Calculated properties

compound, symmetry, case, functional, remark, result
molybdenum mononitride (MoN), P3m1, "Br on the N site, 1 in 18", r2SCAN, -, energy of substitution 6.31 eV
KCO2H(010) slab, Cmcm, 10.2 Å film, r2SCAN+D3(BJ), -, valence band maximum below the vacuum level 6.55 eV
LaAu5, P6/mmm, "Zn on the Au site (6-fold site), 3.33% Zn", AM05, -, "near-Fermi-level density of states (DOS, window half-width ≈ 0.4 eV) 0.542 states/eV per atom"
Mg4Cd4S2AsTe5, C2, far pair, LDA, "doubtful: the moment doesn't fit the electron count, so bands are partly filled on this k-mesh", net μ_spin per cell 1.559 μ_B; largest atomic spin magnetic moment 0.494 μ_B
BaSb, P-1, -, PET-OMat-S (machine-learned potential), -, volume 41.0 Å^3/atom
L10 CoNi(110) slab, -, 6.9 Å film, rMGGAC, "doubtful: the run may have ended in a false, metastable or unconverged electronic or spin state", total magnetic moment per atom 1.35 μ_B/atom
Tl5Te3, I4/mcm, "neutral Tl vacancy defect (6-fold site), 32-atom cell", LAK, -, "near-Fermi-level density of states (DOS, window half-width ≈ 0.4 eV) 0.414 states/eV per atom"
Hf2ZrSnS8, Pm, "2D slab, 2 layers", HSE06+D3(BJ), -, valence band maximum below the vacuum level 7.15 eV
CsNiI3(10-10) slab, P63/mmc, 13.7 Å film, r2SCAN, not the ground state, E_surf 0.10 J m⁻²
Sc4HfN4, R-3m, -, MACE-MPA-0 (machine-learned potential), -, elastic tensor component C44 73.61 GPa; Voigt-Reuss-Hill Poisson ratio ν_VRH 0.242; polycrystalline longitudinal elastic wave velocity v_l 7.258 km/s; polycrystalline transverse sound velocity 4.236 km/s; elastic-constant Debye temperature T_D 594.0 K
VBiO3, Pnma, "(100) surface, 5.6 Å film", LDA+U, doubtful: it includes the strain energy of another functional's geometry, E_surf 1.64 J m⁻²
hcp Ni, P63/mmc, "Zn substituting for Ni, 1 in 36", r2SCAN+rVV10, doubtful, net μ_spin per cell 22.71 μ_B